DFT results

| formula | system | theory | remark | segregation energy from its most stable site in bulk Ir (negative if bound) [eV] |
|---|---|---|---|---|
| C diffusion along the coincidence interface of Ir(111) with TiN(001) | 16:11 coincidence cell, rotation angle 4.3°, TiN strained by 3.6% and 0.3% | r²SCAN | this method missed its lab check; an idealized interface | -2.37 |